According to r2SCAN+rVV10, a surface Hf atom (bonded to 4 O and 2 F, and to O of the adsorbate; 1.1 Å below the adsorbate-free surface's top heavy atom; one of 2 alike) beside intact adsorbed Mo(CO)6 on fluorinated monoclinic HfO2(001), with 7.6 bridging F per nm² (coverage 0.95 per nm²) (remark: one of several forms of this termination; the surface is metastable, as it has a lower form) has a d<sub>min</sub>(Hf–O) of 1.93 Å, a length of the longest hafnium–oxygen bond of 2.19 Å, a d<sub>min</sub>(Hf–F) of 2.11 Å, a length of the longest hafnium–fluorine bond of 2.15 Å and a distance from surface Hf to the bonded O atom of the adsorbate of 2.55 Å.